First-principles data

With LDA, we obtain for BiGaSeO6 (P312) a mean atomic volume of 11.8 Å^3/atom.

Calculations on C10H7F2N3O (P-1) (pressurized to 0.5 GPa) with r²SCAN+D3(BJ) (remark: doubtful) yield a direction-averaged hole mass m_h (harmonic mean) of 2.099 m_e.

Calculations on LaCoPtSi2 (P4/nmm) (treated as non-magnetic) with LDA yield a mean atomic volume of 16.4 Å^3/atom.

With HSE06, we obtain for NaTiS2 (P-3m1) (pressurized to 5 GPa) a theoretical energy band gap of 0.00 eV.

With r2SCAN, we obtain for Pb3ZnSe2Te2 (R-3m) (remark: doubtful: the gap is so narrow that the bands may be inverted) a direction-averaged hole mass m_h (harmonic mean) of 0.192 m_e.

With HSE06, we obtain for BaAg2SnSe2Te2 (Fmm2) a theoretical lowest direct band-gap energy E_dir of 1.120 eV.

With PBEsol, we obtain for SrAg2SnS3Se (P21) a formation energy from the elements of -0.72 eV/atom.

With MS-B86bl, we obtain for cubic ZnTe a theoretical energy band gap of 1.35 eV. Measurements on it find a band gap of 2.26 eV (298 K).